DFT results

TiVWCo₉ in R3m, #160; DFT (r2SCAN); energy of formation 0.0 eV/atom
Lu₃Si₇ in Cmmm, #65; hybrid DFT (HSE06); energy of formation -0.4 eV/atom
Ru₆PtPd in Fm3̄m, #225; DFT (PBEsol); energy of formation 0.1 eV/atom
Sn₃STe₂ in Cm, #8; optB88-vdW; energy of formation -0.4 eV/atom
Be2Hg6S5Se3 in P3m1; PET-OMat-S+D3(BJ) (machine-learned potential); energy of formation -0.3 eV/atom
Sc₃InO in Pm3̄m, #221; LAK; energy of formation -1.5 eV/atom
CaNa₂I₄ in C2/m, #12; hybrid DFT (HSE06) (remark: doubtful: it includes the strain energy of another functional's geometry); energy of formation -1.6 eV/atom
Lu₆MnAs₂ in P6̄2m, #189; DFT (PBEsol); energy of formation -0.6 eV/atom
SnPbSSe in P2/m; hybrid DFT (HSE06) (remark: doubtful: it includes the strain energy of another functional's geometry); energy of formation -0.5 eV/atom
Rb₂CuAuI₆ in I4/mmm, #139; vdW-DF-C09; energy of formation -1.1 eV/atom
sodium thiochromite in P3̄m1, #164; DFT (PBEsol); energy of formation -1.0 eV/atom
V₂Se₅ in Pmmn, #59; rev-vdW-DF2; energy of formation -0.3 eV/atom